| formula | space group | functional | magnetic moment [μB per atom] |
|---|---|---|---|
| LaYNiS5 | P21/m | r2SCAN+rVV10 | 0.00 |
| Be1 Sb2 | R-3m, No. 166 | r2SCAN+rVV10 | 0.00 |